DFT results

Task: estimate the DFT (PBEsol) result for CdGaBiTe2Se2 [C2] (remark: doubtful: the cell and its end members may not have kept one structure).
Answer: formation energy referenced to the C2 phases of CdBi2Te2Se2 and CdGa2Te2Se2 104.7 meV per atom

Task: estimate the DFT (PBEsol) result for CaAg5Ga [I-4m2].
Answer: heat of formation -0.19 eV/atom

Q: What does hybrid DFT (HSE06) give for TaNb5N6 [R32]?
A: The theoretical band-gap energy is 0.00 eV.

Task: estimate the DFT (PBEsol) result for WNi3 [R-3m].
Answer: near-Fermi-level density of states (DOS, window half-width ≈ 0.4 eV) 1.470 states/eV per atom, electron spin polarization in an energy window around E_F 20.86 %, maximum zone-centre phonon frequency ω_max of the modelled cell 238.9 cm⁻¹ and maximum spin magnetic moment on a single atom 0.549 μB

Task: estimate the DFT (r2SCAN) result for tetragonal Ge2 Ta1 [I4/mmm].
Answer: electrical resistivity at 300 K 10.3 μΩ·cm
Experimentally, Ge2 Ta1 (P6222) has a resistivity of 70.5 μΩ cm (298 K).

Q: What does DFT (LDA) give for HP3-SiS2?
A: The theoretical band-gap energy is 2.56 eV.

Q: What does hybrid DFT (HSE06) give for trigonal Ge1 K1 P1 [P3m1]?
A: The theoretical band-gap energy is 1.36 eV.

Q: What does DFT (PBEsol) give for monoclinic As2 Mg1 O4 [C2/m]?
A: The shear sound speed (polycrystalline) is 2.637 km/s and the elastic-constant Debye temperature T_D is 355.9 K.

Task: estimate the DFT (r2SCAN) result for SrAl4O7 [C2/c] (+2% uniaxial strain along [010], other dimensions held) (remark: without LO-TO splitting).
Answer: highest optical phonon frequency at Γ 940 cm⁻¹

Q: What does DFT (PBEsol) give for monoclinic La1 Nb1 O6 Sr2 [C2/m]?
A: The V/N is 14.9 A^3/atom.

Q: What does LDA+U give for Mg2Zn3SSe4 [R3m]?
A: The theoretical band-gap energy is 1.55 eV.

Q: What does MVS give for trigonal Cd1 K1 Li1 O2 [P3m1]?
A: The hole effective mass m_h* harmonically averaged over directions is 1.175 m_0.